[HSE06 hybrid DFT] tetragonal Ca4ZnO5 [I4], +1% biaxial strain parallel to (001): out-of-plane strain ε_⊥ for the (001) orientation = -0.688 %
[r2SCAN meta-GGA] tetragonal V2Cr3 [I4/mmm], -3% biaxial strain parallel to (001): out-of-plane strain ε_⊥ for the (001) orientation = 2.253 %
[DFT (PBEsol)] tetragonal CrFe2Ni5 [I4/mmm], -3% biaxial strain parallel to (001) (remark: doubtful): out-of-plane strain ε_⊥ for the (001) orientation = 2.970 %
[DFT (PBEsol)] CrPd3 [I4/mmm], -1.6% biaxial strain in the (001) plane: out-of-plane strain ε_⊥ for the (001) orientation = 1.900 %
[DFT (PBEsol)] tetragonal LaCrCl2F4 [I4/mmm], +2% biaxial strain parallel to (001): out-of-plane strain ε_⊥ for the (001) orientation = -0.360 %
[r2SCAN meta-GGA] tetragonal ZrNi2Si2 [I4/mmm], +1% biaxial strain parallel to (001): out-of-plane strain ε_⊥ for the (001) orientation = -0.979 %
[DFT (PBEsol)] L10 CoPt [P4/mmm], -2.25% biaxial strain parallel to (001): out-of-plane strain ε_⊥ for the (001) orientation = 2.254 %
[DFT (PBEsol)] Cr5Ir [P4/mmm], +3% biaxial strain in the (001) plane (remark: doubtful): out-of-plane strain ε_⊥ for the (001) orientation = -2.573 %
[r2SCAN meta-GGA] Au5Zn3 [P4/mmm], +1.5% biaxial strain in the (001) plane: out-of-plane strain ε_⊥ for the (001) orientation = -1.942 %
[r2SCAN meta-GGA] tetragonal CaScAl6 [P4/mmm], +3% biaxial strain parallel to (001): out-of-plane strain ε_⊥ for the (001) orientation = -1.173 %
[DFT (PBEsol)] tetragonal TiFe3Al2 [P4/mmm], -3.6% biaxial strain parallel to (001): out-of-plane strain ε_⊥ for the (001) orientation = 3.502 %
[DFT (PBEsol)] Ir12Co2Ni [I4/m], -0.8% biaxial strain in the (001) plane: out-of-plane strain ε_⊥ for the (001) orientation = 0.752 %
[r2SCAN meta-GGA] tetragonal VMo8 [I4/mmm], +1.6% biaxial strain parallel to (001): out-of-plane strain ε_⊥ for the (001) orientation = -1.018 %
[DFT (PBEsol)] tetragonal Fe2B [I4/mcm], +2.4% biaxial strain parallel to (001): out-of-plane strain ε_⊥ for the (001) orientation = -1.412 %
[DFT (PBEsol)] tetragonal Hf3VCo4 [P4/mmm], +1% biaxial strain parallel to (001): out-of-plane strain ε_⊥ for the (001) orientation = -1.127 %
[HSE06 hybrid DFT] Rb2TiWN4 [I-4], +1% biaxial strain in the (001) plane: out-of-plane strain ε_⊥ for the (001) orientation = -0.906 %